First-principles data

As1 Ga1 S1 Zn1 in R3m was studied in PBEsol, where its atomic volume equals 21.0 A^3/atom. Cu1 K2 Se4 Ta1 in Fddd was studied in r2SCAN, where its shear modulus equals 9 GPa and its elastic modulus (E) equals 24 GPa. B1 Ru1 Ta1 in Pmma was studied in r2SCAN, where its ρ equals 13.41 g cm⁻³, its energy above the convex hull of competing phases equals 15 meV/atom, its energy of cohesion equals 7.48 eV/atom and its DOS at the Fermi level equals 0.53 per eV per atom. In the lab, NaSbO3 (R-3) shows a band gap of 3.6 eV (ilmenite). Within HSE06, brizziite (sodium antimonate) is found to have a calculated direct band gap of 4.93 eV. The (10-11) surface of Sm2Co5Ga2 in R-3m was studied in r2SCAN, where its surface energy γ equals 1.54 J m-2. the Fe3 Ge1 Ni12 (111) surface in Im-3m was studied in r2SCAN (remark: on (111), O next to Fe, H to Fe and Ni), where its dissociative adsorption barrier of gas-phase H2O (r2SCAN) equals 0.29 eV, its activation barrier E_a for H2O(ads) dissociation calculated with the r2SCAN functional equals 0.82 eV and its r2SCAN saddle-point energy for H2O dissociation equals 0.295 eV. Within r2SCAN, Ta16GaC8As7 in P-6m2 is found to have a bulk modulus B of 230 GPa. gamma-lithium iron(III) oxide was studied in r2SCAN+U, where its calculated direct band gap equals 2.58 eV. Rb2SnO3 in Cmcm was studied in r2SCAN, where its ρ equals 4.88 g cm⁻³, its energy above the convex hull of competing phases equals -43 meV/atom and its energy of cohesion equals 3.97 eV/atom. The (013) surface of TiNiGe in Pnma (no spin) was studied in r2SCAN, where its surface energy γ equals 2.08 J m-2. Within PBEsol against the same mixture relaxed again, LaCoAl4 in Pmma (compare: mixture) is found to have a formation energy with respect to competing phases (PBEsol) of -23 meV/atom. Within HSE06, Be1 Gd2 O5 Sr1 in Pnma is found to have a calculated direct band gap of 4.75 eV.